{"formula": "orthorhombic hafnium tin vanadium oxide Hf2SnVO8", "sg": "Cmm2", "xc": "GGA-PBEsol", "Debye temperature (elastic) [K]": 524.8}
{"formula": "1T-titanium disulfide", "xc": "LDA", "density of electronic states g(E) within roughly 0.4 eV on either side of the Fermi level [states/eV per atom]": 0.259}
{"formula": "Ge6S2Se3Te", "sg": "C2/m", "xc": "PET-OMat-S (machine-learned potential)", "bulk modulus K [GPa]": 33}
{"formula": "tetragonal Na2Ag2Br3I", "sg": "P4/mmm", "xc": "SG4", "atomic volume [Å³ per atom]": 25.5}
{"formula": "tetragonal Sn5S2Se3", "sg": "I4/mmm", "case": "on the lattice of Pb5S2Se3", "xc": "CAM-B3LYP+SOC", "theoretical band gap [eV]": 2.45}
{"formula": "monoclinic lutetium scandium indium sulfide LuScIn4S8", "sg": "C2/m", "xc": "HSE", "atomic volume [Å³ per atom]": 24.0}
{"formula": "trigonal cesium yttrium cadmium chloride CsYCdCl6", "sg": "P312", "xc": "PET-OMAD-S+D3(BJ) (machine-learned potential)", "frequency of the lowest Γ-point optical mode (negative values denote imaginary frequencies) [1/cm]": 29.14}
{"formula": "rhombohedral palladium nickel oxide PdNiO2", "sg": "R-3m", "xc": "GGA-PBEsol", "atomic volume [Å³ per atom]": 10.4}